formula  symmetry  method  result
tetragonal ScZrPd2  P4/mmm, tetragonal  r²SCAN  unscreened intraband plasma energy 5.99 eV; smallest eigenvalue of the unscreened plasma frequency tensor 5.78 eV; lowest bulk plasmon energy 11.31 eV; −Re(ε)/Im(ε) at a wavelength of 633 nm 1.1; solar absorptance at zero transmittance 37 %; fraction of daylight transmitted by a 10-nm-thick film 58 %
monoclinic MgPdAu  Cm, monoclinic  r²SCAN  unscreened intraband plasma energy 6.22 eV; smallest eigenvalue of the unscreened plasma frequency tensor 4.72 eV; −Re(ε)/Im(ε) at a wavelength of 633 nm 0.52; solar absorptance at zero transmittance 33 %; fraction of daylight transmitted by a 10-nm-thick film 32 %; hyperbolic spectral bandwidth Δ(ħω) 0.00 eV
trigonal ZnAl2  P-3m1, trigonal  r²SCAN  unscreened intraband plasma energy 11.25 eV; smallest eigenvalue of the unscreened plasma frequency tensor 11.02 eV; lowest bulk plasmon energy 15.14 eV; −Re(ε)/Im(ε) at a wavelength of 633 nm 1.6; solar absorptance at zero transmittance 12 %; fraction of daylight transmitted by a 10-nm-thick film 8 %
hexagonal La2Rh12Si7  P-6, hexagonal  r²SCAN  unscreened intraband plasma energy 2.20 eV; smallest eigenvalue of the unscreened plasma frequency tensor 1.65 eV; lowest bulk plasmon energy 16.88 eV; −Re(ε)/Im(ε) at a wavelength of 633 nm 0.03; solar absorptance at zero transmittance 42 %; fraction of daylight transmitted by a 10-nm-thick film 22 %
rhombohedral BaPdAuIn  R3m, rhombohedral  r²SCAN  unscreened intraband plasma energy 5.07 eV; smallest eigenvalue of the unscreened plasma frequency tensor 2.52 eV; lowest bulk plasmon energy 7.97 eV; −Re(ε)/Im(ε) at a wavelength of 633 nm 0.90; solar absorptance at zero transmittance 38 %; fraction of daylight transmitted by a 10-nm-thick film 53 %
monoclinic SrLaGa2  P2_1/m, monoclinic  r²SCAN  unscreened intraband plasma energy 1.93 eV; smallest eigenvalue of the unscreened plasma frequency tensor 1.38 eV; lowest bulk plasmon energy 11.53 eV; solar absorptance at zero transmittance 50 %; fraction of daylight transmitted by a 10-nm-thick film 26 %; hyperbolic spectral bandwidth Δ(ħω) 0.00 eV
rhombohedral Zr2V3W  R-3m, rhombohedral  r²SCAN  unscreened intraband plasma energy 3.65 eV; smallest eigenvalue of the unscreened plasma frequency tensor 3.54 eV; lowest bulk plasmon energy 10.18 eV; solar absorptance at zero transmittance 37 %; fraction of daylight transmitted by a 10-nm-thick film 13 %; hyperbolic spectral bandwidth Δ(ħω) 0.00 eV
hexagonal La6NiGe2  P-62m, hexagonal  r²SCAN  unscreened intraband plasma energy 2.27 eV; lowest bulk plasmon energy 11.69 eV; −Re(ε)/Im(ε) at a wavelength of 633 nm 0.09; solar absorptance at zero transmittance 40 %; fraction of daylight transmitted by a 10-nm-thick film 24 %; hyperbolic spectral bandwidth Δ(ħω) 0.00 eV
cubic LiRuGa2  Fm-3m, cubic  r²SCAN  unscreened intraband plasma energy 6.72 eV; lowest bulk plasmon energy 3.78 eV; transparency bandwidth above the plasmon resonance 0.00 eV; −Re(ε)/Im(ε) at a wavelength of 633 nm 0.43; solar absorptance at zero transmittance 32 %; fraction of daylight transmitted by a 10-nm-thick film 26 %
Ti3Ru4In  R-3m  r²SCAN  unscreened intraband plasma energy 3.74 eV; lowest bulk plasmon energy 13.78 eV; solar absorptance at zero transmittance 44 %; fraction of daylight transmitted by a 10-nm-thick film 11 %; hyperbolic spectral bandwidth Δ(ħω) 0.00 eV; mean ε2 over 800–2500 nm (interband only, no Drude term) 16
orthorhombic Bi2InS4  Pbam, orthorhombic  r²SCAN  unscreened intraband plasma energy 2.68 eV; smallest eigenvalue of the unscreened plasma frequency tensor 2.32 eV; lowest bulk plasmon energy 17.50 eV; solar absorptance at zero transmittance 66 %; fraction of daylight transmitted by a 10-nm-thick film 50 %; hyperbolic spectral bandwidth Δ(ħω) 0.00 eV
monoclinic Ni8PtP2  Cm, monoclinic  r²SCAN  unscreened intraband plasma energy 2.66 eV; smallest eigenvalue of the unscreened plasma frequency tensor 2.12 eV; lowest bulk plasmon energy 18.15 eV; −Re(ε)/Im(ε) at a wavelength of 633 nm 0.34; solar absorptance at zero transmittance 37 %; fraction of daylight transmitted by a 10-nm-thick film 25 %